Simulation summary

At the a mean-field microkinetic model on r2SCAN+rVV10//rev-vdW-DF2 (worse than guessing on published processes) level, thermal ALD of Ru on Ru(0001) from Ru(MeCp)2, then O3 (doses: 10 Pa for 2 s then 100 Pa for 10 s, with 5 s purges) (remark: this model missed its lab check; the model has no sink for the precursor's carbon, so any that stays limits growth; no sign that the precursor is stable) shows an ALD process window, max. temperature (50–400 °C scanned) of 400 °C. According to a mean-field microkinetic model on optB88-vdW//rev-vdW-DF2 (worse than guessing on published processes), three-step thermal ALD of rhodium on the Rh(111) surface with a Rh(hfacac)(CO)₂–O₃–H₂ pulse sequence (doses: 10 Pa for 2 s then 100 Pa for 10 s then 100 Pa for 10 s, with 5 s purges, hfac: hexafluoroacetylacetonate) (remark: this model missed its lab check; the model has no sink for the precursor's carbon, so any that stays limits growth; no sign that the precursor is stable) has an ALD process window, max. temperature (50–400 °C scanned) of 400 °C.